amorphous InGaZnO4 of low density (5.24 g/cm³), O atom (bonded to 1 Ga and 3 Zn at 1.90 to 2.02 Å), defect-free, quenched sample 5
functional: r2SCAN
remark: such values missed their lab check; a learned potential made the glass
¹⁷O quadrupolar coupling constant C_Q: 2.35 MHz
asymmetry parameter η of the electric field gradient tensor: 0.70